DFT results

According to transition-state theory on optB88-vdW//r2SCAN+rVV10 (no better than guessing on published processes), the initial uptake of dimethylbis(methylcyclopentadienyl)hafnium with no inhibitor on amorphous Si₃N₄ with 4.3 NH₂ and 4.3 NH per 100 Å² versus amorphous SiO₂ with 4.1 OH per 100 Å² (under 10 Pa of precursor) (remark: r2SCAN+rVV10 missed its lab check on sticking probabilities; first steps on ideal surfaces, not a film's selectivity; one patch of a glass that a learned potential made; the slab has a lower form; this approach missed its lab check on selectivity) has an orders of magnitude by which the uptake rate on Si₃N₄ exceeds that on SiO₂ at 150 °C of -7.8, an orders of magnitude by which the uptake rate on Si₃N₄ exceeds that on SiO₂ at 250 °C of -7.6 and an orders of magnitude by which the uptake rate on Si₃N₄ exceeds that on SiO₂ at 350 °C of -7.1.